DFT results

At the r²SCAN+rVV10 level, trigonal PbMn2Cl6 (space group P-31m, trigonal) shows a highest spin moment of any atom of 4.564 μB.
According to DFT-r2SCAN, monoclinic MgMnBi2S4Cl2 (space group C2/m, monoclinic) (remark: not the ground state) has a highest spin moment of any atom of 4.446 μB.